First-principles data

Q: What does DFT (PBE) give for a TaNbC(112̄0) slab (P3m1, No. 156) (4.7 Å thin film)?
A: The surface energy is 3.15 J/m^2.

Task: estimate the DFT (PBEsol) result for a BaAl₄(100) slab (I4/mmm, No. 139) (6.8 Å thin film).
Answer: surface energy 0.93 J/m^2

Q: What does PET-MAD-S 1.6 (machine-learned potential) give for a Sb₂Te₃(010) slab (Immm, No. 71) (12.5 Å thin film)?
A: The surface energy is 0.20 J/m^2.

Task: estimate the DFT (PBE) result for a half-Heusler LiZnP(110) slab (14.2 Å thin film).
Answer: surface energy 0.59 J/m^2

Q: What does rSCAN give for a HgZnSeTe(112̄0) slab (P3m1, No. 156) (4.3 Å thin film) (remark: doubtful: it includes the strain energy of another functional's geometry)?
A: The surface energy is 0.17 J/m^2.

Q: What does DFT (PBEsol) give for a D03 Mn₃Ga(110) slab (4.0 Å thin film) (remark: not the ground state; doubtful)?
A: The surface energy is 1.91 J/m^2.

Task: estimate the WC result for a Pd(001) slab (Fm3̄m, No. 225) (9.7 Å thin film) (remark: doubtful: it includes the strain energy of another functional's geometry).
Answer: surface energy 1.90 J/m^2
Experimentally, Pd (fcc, Fm-3m) has a mean surface energy of 2.1 J/m².

Task: estimate the rVV10 result for an In₂CS(112̄0) slab (P3m1, No. 156) (7.6 Å thin film) (remark: doubtful: it includes the strain energy of another functional's geometry).
Answer: surface energy 0.92 J/m^2

Q: What does SevenNet-0 (machine-learned potential) give for a Si₂CGe(112̄0) slab (P3m1, No. 156) (8.6 Å thin film)?
A: The surface energy is 0.51 J/m^2.

Q: What does DFT (PBEsol) give for a Ga₅As₄Sb(010) slab (Cm, No. 8) (8.1 Å thin film)?
A: The surface energy is 0.62 J/m^2.

Task: estimate the vdW-DF-cx result for a BiCuSeO(100) slab (P4/nmm, No. 129) (3.9 Å thin film) (remark: doubtful: it includes the strain energy of another functional's geometry).
Answer: surface energy 0.78 J/m^2

Q: What does DFT-LDA give for a ZrNiSi₂(100) slab (Pmn2₁, No. 31) (7.7 Å thin film) (remark: doubtful: it includes the strain energy of another functional's geometry)?
A: The surface energy is 1.74 J/m^2.

Q: What does PBEsol+D3(BJ) give for a zinc blende BP(110) slab (F4̄3m, No. 216) (9.6 Å thin film)?
A: The surface energy is 2.67 J/m^2.

Q: What does DFT (PBE) give for a ZrTi₂N₃(001) slab (Immm, No. 71) (9.3 Å thin film)?
A: The surface energy is 2.69 J/m^2.

Q: What does r2SCAN meta-GGA give for a Ru₂PtNi(110) slab (P4mm, No. 99) (7.6 Å thin film) (remark: doubtful: it includes the strain energy of another functional's geometry)?
A: The surface energy is 2.69 J/m^2.

Task: estimate the MACE-MPA-0 (machine-learned potential) result for a FeSbAs(100) slab (Pmn2₁, No. 31) (4.5 Å thin film).
Answer: surface energy 1.04 J/m^2

Task: estimate the PET-OMAD-S (machine-learned potential) result for an antifluorite Rh₂P(111) slab (9.5 Å thin film).
Answer: surface energy 1.93 J/m^2

Q: What does PET-OMat-S (machine-learned potential) give for an ω-Ti(0001) slab (9.3 Å thin film)?
A: The surface energy is 1.77 J/m^2.
As measured, Ti (phase not stated) has a mean surface energy of 1.7 J/m² (high temperature, printed temperature unit doubtful).

Task: estimate the DFT (PBEsol) result for the (10-10) surface of hcp La (P63/mmc) (6.3 Å film).
Answer: surface energy 0.84 J/m^2

Task: estimate the DFT (PBEsol) result for the (010) surface of Ag2Ni3Sn2 (Cm) (10.0 Å film).
Answer: surface energy 1.23 J/m^2

Task: estimate the DFT-LDA result for a Co₂NiSi₆(112̄0) slab (P3̄m1, No. 164) (7.5 Å thin film).
Answer: surface energy 1.94 J/m^2

Task: estimate the DFT (PBE) result for a LiPd₂Sb(110) slab (Fm3̄m, No. 225) (6.8 Å thin film).
Answer: surface energy 0.73 J/m^2

Task: estimate the PET-OMat-S (machine-learned potential) result for a HfZr₂CN₂(101̄0) slab (P3̄m1, No. 164) (11.2 Å thin film).
Answer: surface energy 2.53 J/m^2

Task: estimate the r2SCAN+rVV10 result for the (001) surface of Pt2Mo-type VNi2 (Immm) (7.5 Å film) (remark: doubtful: it includes the strain energy of another functional's geometry).
Answer: surface energy 3.30 J/m^2

Task: estimate the DFT (PBEsol) result for a CdZnSeTe(112̄0) slab (P3m1, No. 156) (6.4 Å thin film).
Answer: surface energy 0.32 J/m^2

Task: estimate the MEAM (force field) result for a PdNi(100) slab (C2/m, No. 12) (17.1 Å thin film).
Answer: surface energy 1.47 J/m^2

Task: estimate the DFT (PBEsol) result for a PtPdAuIn(110) slab (Pmm2, No. 25) (9.5 Å thin film) (remark: doubtful: it includes the strain energy of another functional's geometry).
Answer: surface energy 1.18 J/m^2

Task: estimate the DFT (PBE) result for the (101) surface of Zr2Si (I4/mcm) (8.2 Å film) (remark: doubtful: it includes the strain energy of another functional's geometry).
Answer: surface energy 2.08 J/m^2

Task: estimate the DFT (PBEsol) result for the (0001) surface of hcp Cu (P63/mmc) (10.3 Å film).
Answer: surface energy 1.63 J/m^2
In experiments on Cu (Fm-3m), the mean surface energy is 1.67 J/m².

Task: estimate the rigid-ion Morse (force field) result for a Mg₃Zn₂O₅(100) slab (C2/m, No. 12) (4.3 Å thin film).
Answer: surface energy 2.91 J/m^2

Q: What does DFT (PBEsol) give for an orthorhombic CV₂(010) slab (8.5 Å thin film)?
A: The surface energy is 3.72 J/m^2.

Q: What does DFT (PBE) give for a Cd₂ZnS₂Se(010) slab (Imm2, No. 44) (6.2 Å thin film)?
A: The surface energy is 0.37 J/m^2.